Calculations on MoTiGe (space group Pnma) (pressure: 7.5 GPa) with HSE06 yield a mean density of states in a window of roughly ±0.4 eV centred on E_F of 0.351 states/eV per atom. With rev-vdW-DF2, we obtain for AgC2Se2O6F6 (space group P-1) (on the lattice of AgC2S2O6F6) a mean density of states in a window of roughly ±0.4 eV centred on E_F of 0.165 states/eV per atom. With r²SCAN+D3(BJ), we obtain for ReSnS₃Se (space group C2/m) a mean density of states in a window of roughly ±0.4 eV centred on E_F of 0.212 states/eV per atom. Calculations on Nb₂CoLaO₇Br (space group P4/mmm) (under biaxial strain of -0.75% in the (001) plane) with PBEsol yield a mean density of states in a window of roughly ±0.4 eV centred on E_F of 0.360 states/eV per atom, a spin polarisation near the Fermi level of -67.32 %, a largest local spin magnetic moment μ_spin of 2.402 Bohr magnetons, an E_strain of 1.089 meV/atom and a mean biaxial stress (tension positive) of -1.524 GPa. Calculations on PuSi₃ (space group P4/mmm) with LDA yield a mean density of states in a window of roughly ±0.4 eV centred on E_F of 0.997 states/eV per atom and a largest local spin magnetic moment μ_spin of 4.227 Bohr magnetons. With PBEsol, we obtain for Hf₃Ge₂SiN₈ (space group R3m) a mean density of states in a window of roughly ±0.4 eV centred on E_F of 0.114 states/eV per atom. With PBEsol, we obtain for CrNi2Al3 (space group P4/mmm) (+1% biaxial strain in the (001) plane) (remark: not the ground state) a mean density of states in a window of roughly ±0.4 eV centred on E_F of 0.614 states/eV per atom, a largest local spin magnetic moment μ_spin of 1.951 Bohr magnetons, an E_strain of 0.528 meV/atom and a mean biaxial stress (tension positive) of 0.685 GPa. Calculations on Co₂CuFeLa₄Ge₈ (space group Cm) (pressure: 5 GPa) with r²SCAN+rVV10+SOC yield a mean density of states in a window of roughly ±0.4 eV centred on E_F of 0.492 states/eV per atom. With PBEsol, we obtain for Ti5Cu6Al (space group Immm) (-0.8% biaxial strain in the (010) plane) a mean density of states in a window of roughly ±0.4 eV centred on E_F of 0.940 states/eV per atom, a spin polarisation near the Fermi level of 6.36 %, a largest local spin magnetic moment μ_spin of 0.730 Bohr magnetons, an E_strain of 0.681 meV/atom and a mean biaxial stress (tension positive) of -0.835 GPa. With HSE06, we obtain for Y₂SrS₃ (space group P3̄m1) (17% unlike-species pairs, P3m1 ordering) (remark: doubtful: a label or description may not fit the structure that was computed) a mean density of states in a window of roughly ±0.4 eV centred on E_F of 0.277 states/eV per atom. Calculations on Ge₂Si₅C₅Sn₂ (space group R3m) with rMS-RPBEl yield a mean density of states in a window of roughly ±0.4 eV centred on E_F of 0.123 states/eV per atom. With LDA, we obtain for Au6InO8 (space group Fm-3m) a mean density of states in a window of roughly ±0.4 eV centred on E_F of 0.437 states/eV per atom. With optB88-vdW, we obtain for Hf2NbSnS8 (space group P2/m) (+2% uniaxial strain along [001], other dimensions held) a mean density of states in a window of roughly ±0.4 eV centred on E_F of 0.284 states/eV per atom. Calculations on Sn₂Zn₂CaBa (space group Imm2) with optPBE-vdW yield a mean density of states in a window of roughly ±0.4 eV centred on E_F of 0.318 states/eV per atom. With PBEsol, we obtain for CdAl₇Ir₂Ba₂ (space group P2/m) a mean density of states in a window of roughly ±0.4 eV centred on E_F of 0.445 states/eV per atom. With PBEsol, we obtain for Zn₂Co₃B₂ (space group Cmmm) (in the ferromagnetic phase) a mean density of states in a window of roughly ±0.4 eV centred on E_F of 0.754 states/eV per atom, a spin polarisation near the Fermi level of -30.07 % and a largest local spin magnetic moment μ_spin of 0.851 Bohr magnetons.